First-principles data

1. V_Ga near the interface of Al2O3 with the As-terminated (001) face of In0.5Ga0.5As, site 2.4 Å inside In0.5Ga0.5As from interface 1, where the upper (001) face of In0.5Ga0.5As, terminated by As, meets Al2O3, with 4 As nearest neighbours: DFT-HSE06 (remark: one site in one model; one charge is only metastable; includes a wider rearrangement of the stack; not converged with the cell's size; a lower state of another sort isn't counted; this method missed its lab check; includes rebonding) trap energy E_T − E_v in In0.5Ga0.5As band-edge reference, vertical transition 0 → -1 0.51 eV, E(q = -1, geometry of q = 0) − E(q = -1, relaxed geometry) 1.17 eV, mass-weighted displacement ΔQ between charge states 0 and -1 32.5 amu^½ Å